DFT results

HSE06 predicts that Ge on (001)-oriented Si₀.₂₅Ge₀.₇₅ with N occupying Ge or Si lattice sites at the interface (1.59·10¹⁴ at./cm²) (remark: another sort of site lies lower; the alloy is an ordered stand-in) has an energy for Ge-site substitution in the Si₀.₂₅Ge₀.₇₅ interior with respect to the main interfacial site of 0.00 eV, an energy of an interstitial at the interface relative to the main interface site of -1.05 eV, an energy at the Ge site in the second atomic layer of Si₀.₂₅Ge₀.₇₅ relative to the main interface site of 0.02 eV, a relative energy E_rel at the germanium site in the 1st atomic plane of Si₀.₂₅Ge₀.₇₅ (main interface site taken as zero) of 0.00 eV and a site energy w.r.t. the main interface site (substitutional, bulk-like Ge) of 0.15 eV.
HSE06 gives Ge in place of Ga at the interface of ErAs(001) on GaAs(001), ending in As (1.56×10¹⁴ per cm²) (remark: a lone dopant may differ; an idealized interface; the same calculation in r2SCAN failed its lab check on Si and Ge) an energy for Ga-site substitution in the GaAs interior with respect to the main interfacial site of 1.09 eV, an energy to move the impurity from the main interface site to the Ga site in the fourth atomic layer of GaAs of 0.23 eV and an energy at the Ga site in the second atomic layer of GaAs relative to the main interface site of 0.00 eV.
r2SCAN predicts that substitutional Tl on Ge or Si sites at the Si₀.₅Ge₀.₅/Ge(001) interface (1.55·10¹⁴ at./cm²) (remark: the alloy is an ordered stand-in) has an energy for Ge-site substitution in the Si₀.₅Ge₀.₅ interior with respect to the main interfacial site of 0.25 eV and an energy for Si-site substitution in the Si₀.₅Ge₀.₅ interior with respect to the main interfacial site of 0.20 eV.
HSE06 predicts that NiSi(212)/Si(001) interface with S substituted for Si (1.69·10¹⁴ at./cm²) (remark: the contact is strongly strained; a lone dopant may differ; an idealized interface; the same calculation in r2SCAN failed its lab check) has a site energy w.r.t. the main interface site (substitutional, bulk-like Si) of 1.20 eV, an E_rel (substitutional, Si atomic layer 3, main interface site = 0) of 0.32 eV, a ΔE vs. main interface site (Si site, atomic layer 1 of Si) of 0.00 eV and an energy for Si-site substitution in the NiSi interior with respect to the main interfacial site of 1.26 eV.
HSE06 predicts that tungsten replacing titanium at the interface of TiC(111) with 4H-SiC(0001̄) (3.05·10¹⁴ at./cm²) (remark: an idealized interface; the same calculation in r2SCAN failed its lab check on Si and Ge) has an energy difference (Ti site in the 3rd atomic plane of TiC minus main interface site) of 0.00 eV and an energy for Ti-site substitution in the TiC interior with respect to the main interfacial site of -0.26 eV.
r2SCAN predicts that interfacial Te_Si in the C49-TiSi₂(021)/Si(110) contact (1.19·10¹⁴ at./cm²) (remark: the contact is strongly strained; an idealized interface; this method failed its lab check) has a site energy w.r.t. the main interface site (substitutional, bulk-like Si) of 2.46 eV, an energy change on moving the impurity from the main interface site to a lattice site in the fifth silicon atomic layer of 2.33 eV, an E_rel (substitutional, Si atomic layer 3, main interface site = 0) of 1.44 eV, a ΔE vs. main interface site (Si site, atomic layer 1 of Si) of 0.00 eV, a ΔE(X_Si, layer 2 of C49-TiSi₂), referenced to the main interface site of 0.44 eV and a substitutional impurity energy on the Si site in bulk C49-TiSi₂, relative to the main interface site of 2.00 eV.
HSE06 gives substitutional Be on the Ga/In site at the TiN(001)/In₀.₅Ga₀.₅As(001) interface (1.44·10¹⁴ at./cm²) (remark: an idealized interface; the same calculation in r2SCAN failed its lab check on Si and Ge) an energy for Ga-site substitution in the In₀.₅Ga₀.₅As interior with respect to the main interfacial site of 0.47 eV, an energy to move the impurity from the main interface site to the Ga site in the fourth atomic layer of In₀.₅Ga₀.₅As of 0.05 eV and an energy to move the impurity from the main interface site to the In site in the fourth atomic layer of In₀.₅Ga₀.₅As of 0.00 eV.
HSE06 gives Te_N at the Al₀.₂₅Ga₀.₇₅N/GaN(0001) interface (2.85·10¹⁴ at./cm²) an energy for N-site substitution in the GaN interior with respect to the main interfacial site of 0.02 eV, an energy to move the impurity from the main interface site to the N site in the fourth atomic layer of GaN of 0.00 eV, an energy at the N site in the second atomic layer of GaN relative to the main interface site of 0.03 eV and an energy for N-site substitution in the Al₀.₂₅Ga₀.₇₅N interior with respect to the main interfacial site of 0.23 eV.
HSE06 gives Pt substituting for Ti at the C54-TiSi₂(010)/Si(001) interface (1.35·10¹⁴ at./cm²) (remark: another sort of site lies lower; the contact is strongly strained; an idealized interface; the same calculation in r2SCAN failed its lab check) a ΔE vs. main interface site (Si site, atomic layer 1 of Si) of -1.44 eV, an energy change on moving the impurity from the main interface site to a substitutional Ti site in the second atomic plane of C54-TiSi₂ of 0.00 eV and a relative energy of a dopant substituting for Ti in bulk C54 TiSi₂ (main interface site = 0) of 1.06 eV.
HSE06 gives interfacial Ti_Ni in NiSi(100)/Si(111) (1.3·10¹⁴ at./cm²) (remark: another sort of site lies lower; the contact is strongly strained; an idealized interface; the same calculation in r2SCAN failed its lab check) a ΔE_site (Si-substitutional, at interface, main interface site = 0) of -0.21 eV, an energy to move the impurity from the main interface site to the Ni site in the fourth atomic layer of NiSi of -0.01 eV and an energy for Ni-site substitution in the NiSi interior with respect to the main interfacial site of 0.61 eV.
HSE06 predicts that F as an interstitial at the interface of C49-TiSi2(021) on Si(110) (1.19×10¹⁴ per cm²) (remark: another sort of site lies lower; the contact is strongly strained; an idealized interface; the same calculation in r2SCAN failed its lab check) has an energy of an interstitial in bulk Si relative to the main interface site of 2.36 eV, an energy of an interstitial at the interface relative to the main interface site of 0.00 eV and an interstitial site energy inside C49-TiSi₂, referenced to the main interface site of 3.72 eV.
r2SCAN gives NiSi₂(110) contact to Si(110) with gallium substituted for silicon at the interface (1.59·10¹⁴ at./cm²) (remark: an idealized interface; this method failed its lab check) an energy for Si-site substitution in the NiSi₂ interior with respect to the main interfacial site of -0.08 eV.
HSE06 gives Y_Ti substitutional defect at the Si(110)/C49-TiSi₂(021) interface (1.19·10¹⁴ at./cm²) (remark: the contact is strongly strained; an idealized interface; the same calculation in r2SCAN failed its lab check) an energy difference between the impurity replacing titanium in the third atomic layer of C49-TiSi₂ and the impurity at the main interface site of 0.00 eV and a substitutional impurity energy on the Ti site in bulk C49-TiSi₂, relative to the main interface site of 1.81 eV.
HSE06 predicts that substitutional O on the C site at the Mo(110)/4H-SiC(0001) interface (1.22·10¹⁴ at./cm²) (remark: an idealized interface; the same calculation in r2SCAN failed its lab check on Si and Ge) has a substitutional site energy on the C site in the fourth atomic layer of 4H-SiC, relative to the main interface site of 1.86 eV and an energy change on moving the impurity from the main interface site to a substitutional C site in the second atomic plane of 4H-SiC of 0.00 eV.
HSE06 predicts that substitutional Te on the Si site at the GaP/Si(001) interface (1.69·10¹⁴ at./cm²) has a site energy w.r.t. the main interface site (substitutional, bulk-like Si) of 0.25 eV, an energy at the substitutional site in the second Si atomic layer relative to the main interface site of 0.00 eV and a ΔE vs. main interface site (Si site, atomic layer 1 of Si) of 0.08 eV.
HSE06 gives B in place of Al or Ga at the interface of Al0.25Ga0.75As on GaAs(001) (1.56×10¹⁴ per cm²) an energy for Ga-site substitution in the GaAs interior with respect to the main interfacial site of 0.02 eV, an energy difference (Ga site in the 3rd atomic plane of GaAs minus main interface site) of 0.01 eV, an energy at the Al site in the second atomic layer of Al₀.₂₅Ga₀.₇₅As relative to the main interface site of 0.00 eV and an energy for Al-site substitution in the Al₀.₂₅Ga₀.₇₅As interior with respect to the main interfacial site of 0.00 eV.